Computed values

1. Sc4AlN3 (space group Pmmn), (010) surface: DFT-r2SCAN work function 3.02 eV
2. rhombohedral Pt9Sc7Ca3 (space group R3m): DFT-r2SCAN K0 96 GPa
3. hexagonal Ti2Hf3C (space group P63/mmc): DFT-PBEsol magnetic moment 0.00 μB/atom
4. triclinic TcMo2In17SbO36 (space group P1): DFT-r2SCAN (remark: the magnetic order is undecided) magnetic moment 0.05 μB/atom